| Compound | System | Method | Remark | Result |
|---|---|---|---|---|
| reaction Ta((CH3)3CNH)N* → Ta((CH3)3CN)N* + H* on N-terminated ε-TaN(10-11) | - | rev-vdW-DF2 | the barrier may be too low, as DFT didn't follow the whole path | N-H distance in the transition state (breaking bond) 1.41 Å; magnitude of the transition state's imaginary frequency (rigid slab) 1143 cm-1; net Bader charge on the adsorbate in the transition state -0.43 e; zero-point correction to the forward barrier -0.14 eV |
| net deposition reaction RuCl2(CO)3 (g) + 8 Al(CH3)3 (g) -> RuAl6 (s) + 2 AlCl (g) + 3 CO (g) + 24 CH3 (g) | - | CCSD(T) with measured sublimation enthalpies and rev-vdW-DF2's formation energy of the solid | - | reaction enthalpy at 298 K 40.15 eV |
| ordinary-density a-SiO2 constructed with a bond-switching algorithm | one CH4 molecule, at one cell's bottleneck, in a ring of 7 Si and 7 O atoms, centred 2.23 Å from the nearest atom of the undisturbed glass, closest contact H to O 1.95 Å, at the transition state | r2SCAN+rVV10 | the glass is a bond-switching model | Bader charge of the molecule -0.01 e; longest bond length in the molecule 1.086 Å; largest displacement of an atom of the glass 0.39 Å; strain energy of the glass 0.48 eV |
| amorphous In-Ga-Zn oxide (In:Ga:Zn = 5:1:6) | Zn atom (neighbours O at 1.92, 1.98, 1.98 and 2.00 Å; H at 1.70 Å; nearest metal Zn at 2.83 Å; 1.7 Å from the defect) at interstitial H (charge 0; as H on metal; nearest metals Zn at 1.7 Å, In at 2.3 Å, In at 2.5 Å, In at 3.1 Å and Zn at 3.2 Å) | HSE06 on r2SCAN geometries | a learned potential made the glass; the structure isn't a minimum in HSE06; the isotropic part lacks core polarization; this form is never the stable one in HSE06 | isotropic ⁶⁷Zn hyperfine coupling -61.3 MHz; principal ⁶⁷Zn hyperfine value (smallest in size) -38.5 MHz; principal ⁶⁷Zn hyperfine value (middle in size) -66.7 MHz; principal ⁶⁷Zn hyperfine value (largest in size) -78.5 MHz |
| the gas-phase ion-pair formation e⁻ + Si(tBu)F2 → Si(tBu)F⁺ + F⁻ + e⁻ | - | PBE0-D3(BJ)//ωB97X-D3(BJ) | not checked against measurements | thermochemical threshold energy at 0 K 9.88 eV |
| free-standing (001) slab of polar orthorhombic (Pca21) Hf0.5Zr0.5O2 with 6 cation layers | polar axis c, Hf and Zr in alternate planes, with 1 H2O taken up on each face per 26 Å² cell, faces named by its polarization as cut | r2SCAN+rVV10 | not checked against measurements; the film left that phase as it relaxed, and what it became depends on the search | mean bond length of O bound to 2 cations (at the polarization's positive face) 1.99 Å; mean Bader charge of O bound to 2 cations (at the polarization's positive face) -1.24 e; mean bond length of O bound to 3 cations (at the polarization's positive face) 2.12 Å; mean Bader charge of O bound to 3 cations (at the polarization's positive face) -1.33 e; mean bond length of OH bound to 2 cations (at the polarization's positive face) 2.17 Å; mean Bader charge of OH bound to 2 cations (at the polarization's positive face) -0.68 e |
| Al(NMe2)3 adsorbed on β-Si3N4(0001) with 6.0 NH2 and 6.0 NH per nm² | coverage 0.67 per nm², intact | HSE06-D3//r2SCAN+rVV10 | not checked against measurements; counts from the monomer, though the vapour can be largely dimers | adsorption energy (negative if bound) -1.46 eV |
| amorphous InGaZnO4 (cooled at 270 K/ps) | Ga atom (bonded to 4 O at 1.79 to 1.89 Å) (the lower in coupling of 2 such), defect-free, quenched sample 2 | LAK on r2SCAN geometries | such values missed their lab check; a learned potential made the glass | quadrupole coupling C_Q of ⁷¹Ga 15.8 MHz |
| hafnon (HfSiO4) | Si_Hf defect, charge -1, spin 1/2, about C1 symmetry, nucleus: O with 1 Si at 1.60 Å and 1 Hf at 2.15 Å, 2.41 Å from the atom with the most spin | HSE | - | principal ¹⁷O hyperfine value (smallest in size) -84.6 MHz; principal ¹⁷O hyperfine value (middle in size) -84.8 MHz; principal ¹⁷O hyperfine value (largest in size) -108 MHz; core-polarization part of the isotropic ¹⁷O hyperfine coupling 5.00 MHz |
| Ru_Mo substitutional defect in amorphous MoN | mean over sites | PBEsol on r2SCAN geometries | not checked against measurements; a learned potential made the glass; sites were chosen for an easy hop of the host's atom | barrier to hop into a neighbouring Mo vacancy 1.20 eV |
| short-circuited SrNbO3(001)/wurtzite Al0.67Sc0.33N(0001)/SrNbO3(001) capacitor with SrO-terminated electrodes | 8 cation planes thick, ordered alloy with zigzag chains of the rarer cation, cubic perovskite SrNbO3 strained to fit the film, abrupt single-domain model | PBEsol on r2SCAN+rVV10 geometries | the same calculation in r2SCAN+rVV10 missed its lab check; an electrode reconstructed; carriers spilled into the film in r2SCAN+rVV10, so barriers and fields reflect a pinned band edge, not the interface; includes any change in the interface's bonding | change in the electron barrier on polarization switching (pointing away from the electrode minus toward it) 2.08 eV |
| amorphous mixed oxide of indium, gallium and zinc in the atomic proportions 2:1:1 | O atom (neighbours Zn at 1.90 Å (which has 4 O), Zn at 2.01 Å (4 O), In at 2.17 Å (5 O), In at 2.25 Å (5 O); 2.56 Å from the defect) at an O vacancy holding two H (charge 0; as two H on metals; the missing O was bonded to 1 In, 1 Ga and 2 Zn; nearest metals In at 1.9 Å, Ga at 2.0 Å, Zn at 2.1 Å, Zn at 2.2 Å and Zn at 3.6 Å) | r²SCAN | such values missed their lab check; a learned potential made the glass | quadrupole coupling C_Q of ¹⁷O 3.51 MHz; field-gradient asymmetry η 0.24 |